Beryllium replacing gallium (BeGa) in zinc indium gallium oxide (ZnInGaO4) (R3m, No. 160) (ordered host, 1×10²⁰ defects per cm³ in charge state -1, at 300 K, within the RTA, excluding free-carrier scattering) was studied in r2SCAN + T-matrix and Boltzmann transport (remark: this method missed its lab check on dopants that give free carriers; the defect's scattering is probably a little low; the real, disordered material conducts heat much less well), where its phonon mean free path (MFP) at which cumulative κ reaches 50% of the total equals 220 nm.